Computed values

1. Sr2RhIr (space group Amm2, no. 38): DFT (r2SCAN) absorption cross section per unit volume of a small sphere in water from 400 to 700 nm 13 μm²/μm³, absorption cross section per unit volume of a small sphere in water from 700 to 1350 nm 7.3 μm²/μm³
2. Mg2IrSn2 (space group C2/m, no. 12): DFT (r2SCAN) absorption cross section per unit volume of a small sphere in water from 400 to 700 nm 19 μm²/μm³, absorption cross section per unit volume of a small sphere in water from 700 to 1350 nm 6.4 μm²/μm³